Computed values

1. bixbyite In2O3 (space group Ia-3), Na on the In site (Na_In), charge -1, spin 1/2, on the In site with 6 O at a mean 2.18 Å, about C1 symmetry, nucleus: In with 6 O at 2.13 to 2.25 Å, 2.22 Å from the atom with the most spin: DD-PBE0 on HSE06 geometries (remark: this charge is never the stable one; the isotropic part lacks core polarization) isotropic hyperfine coupling constant a_iso for ¹¹⁵In -70.7 MHz, b(¹¹⁵In) (A∥ = a + 2b) -2.47 MHz
2. monoclinic ZnGaInO4 (space group P2/m), O–Sn defect pair (O_i–Sn_Ga), Ga and Zn ordered in rows, charge 0, spin 1/2, about C1 symmetry, nucleus: In with 7 O at 2.17 to 2.38 Å, 2.38 Å from the atom with the most spin: HSE06 (remark: this charge is never the stable one; the isotropic part lacks core polarization) isotropic hyperfine coupling constant a_iso for ¹¹⁵In -85.5 MHz, b(¹¹⁵In) (A∥ = a + 2b) -1.94 MHz